Calculated properties

crystal & space group & case & functional & remark & specific surface energy [J m-2] & expt. \\
\hline
CuAl3O6 & R3 & (10-17) face & r2SCAN+U & - & 1.64 & - \\
cubic Laves phase lanthanum dialuminide & - & (110) face & r2SCAN & - & 1.16 & - \\
indium monobismuthide & P4/nmm & (102) face & rev-vdW-DF2 & - & 0.42 & - \\
cubic perovskite barium lithium fluoride & - & (100) face & r2SCAN & - & 0.77 & - \\
nickel trialuminide & Cmcm & (130) face, no spin & r2SCAN & - & 1.10 & - \\
ZrTaCo4 & F-43m & (211) face & r2SCAN & - & 2.55 & - \\
Zr3Ag2Al & P4/mmm & (001) face & r2SCAN & - & 1.50 & - \\
Re3ON & P-3m1 & (0001) face & r2SCAN & - & 0.04 & - \\
BaCaPd4Si4 & P4/mmm & (113) face & r2SCAN & perhaps lowered by a distortion & 0.94 & - \\
Hf5Ge4 & Pnma & (010) surface & r2SCAN & - & 1.56 & - \\
Y8AlSi2O16(AsO4) & P1 & (100) surface & r2SCAN & - & 0.74 & - \\
MnAl3As4 & P-43m & (111) face & r2SCAN & - & 0.87 & - \\
Sc3HfHgB7 & P-3 & (0001) face & r2SCAN & - & 0.72 & - \\
cotunnite-type barium difluoride & - & (011) face & r2SCAN & - & 0.49 & BaF2 (phase not stated): surface energy 0.28 J/m² (78 K) \\
La2BiO2 & P21/c & (11-2) surface & r2SCAN & - & 0.76 & - \\
Y2HfSnW2O12 & P2 & (013) face & r2SCAN & may be polar & 0.72 & - \\
Ba8Pt3Bi3 & R3 & (21-31) face & r2SCAN+rVV10 & - & 0.56 & - \\
MgSb2 & Immm & (114) surface & r2SCAN+rVV10 & - & 0.51 & - \\
MgCu2Si2 & I4/mmm & (114) surface & r2SCAN & - & 1.18 & - \\
Na3PtAg2Sn3 & Cmc2_1 & (001) face & r2SCAN & - & 0.47 & - \\
CuBi2Sb2 & R-3m & (01-18) surface & r2SCAN+D4 & - & 0.40 & - \\
BaCaH4 & P2_1/m & (011) face & r2SCAN & - & 0.45 & - \\
OsTeS & P2_13 & (111) face & r2SCAN+rVV10 & may be polar & 1.64 & - \\
ThCr2Si2-type SrCo2Si2 & I4/mmm & (116) face, no spin & PBEsol & - & 1.55 & - \\
dinickel germanide & P6_3/mmc & (10-12) face, no spin & r2SCAN & - & 1.57 & - \\
BeGe20Si10N40 & Pm & (010) face & r2SCAN & - & 2.04 & - \\
half-Heusler ScNiSb & - & (110) face, no spin & r2SCAN+rVV10 & - & 1.73 & - \\
Ca3SbN & Cmcm & (130) surface & r2SCAN & - & 0.49 & - \\
Hf5Ge3 & P63/mcm & (11-22) surface & r2SCAN & - & 1.87 & - \\
Ba2Pt & Pnma & (101) face & r2SCAN & - & 0.31 & - \\
GdBi17Te17Se18S & Cm & (20-3) surface & r2SCAN+rVV10 & - & 0.22 & - \\
Ir2ReO6 & P4_2/mnm & (110) face & r2SCAN & - & 1.52 & - \\